Computed values

- B20 CoSi(001) / 7 atomic planes of Ta-terminated rock-salt TaN(111) / B20 CoSi(001) junction, listed from the bottom up, matched at 5:12:5 surface cells, strained by up to 2.7%, each crystal's close-packed rows turned from the last one's by 7° then 7°: LDA + Landauer transport (remark: the same calculation in r2SCAN missed its lab check on sharp joins of pure metals; an idealized interface; may not be converged; sensitive to the cell, as the crystal has few channels; its magnetic state is unsure) specific resistance of one spin channel alone (spin up) 59.2 fΩ m², specific resistance of one spin channel alone (spin down) 59.2 fΩ m²
- Co at the (11-22)[1-100] symmetric tilt boundary in hexagonal close-packed Ru, substituting for Ru, 1.06 solute atoms per nm²: LDA + Landauer transport (remark: the same calculation in r2SCAN missed its lab check on pure metals' clean boundaries; what a magnetic solute adds depends strongly on the functional; the functionals differ on the solute's moment; may not be converged; its magnetic state is unsure) specific resistance of one spin channel alone (spin up) 0.812 fΩ m², specific resistance of one spin channel alone (spin down) 0.812 fΩ m²
- the hcp Ru(0001) / B20 CoSi(001) junction, listed from the bottom up, matched at 15:5 surface cells, strained by up to 1.2%, each crystal's close-packed rows turned from the last one's by 3°: r2SCAN + Landauer transport (remark: this method missed its lab check on sharp joins of pure metals; an idealized interface; sensitive to the cell, as the crystal has few channels) specific resistance of one spin channel alone (spin up) 41.3 fΩ m², specific resistance of one spin channel alone (spin down) 67.9 fΩ m²
- Mn_Si substitution at the Σ11 (113)[1-10] STGB in CaF2-type CoSi2, 2.13 solute atoms per nm²: r2SCAN + Landauer transport (remark: this method missed its lab check on pure metals' clean boundaries; what a magnetic solute adds depends strongly on the functional; may not be converged) specific resistance of one spin channel alone (spin up) 2.75 fΩ m², specific resistance of one spin channel alone (spin down) 3.13 fΩ m²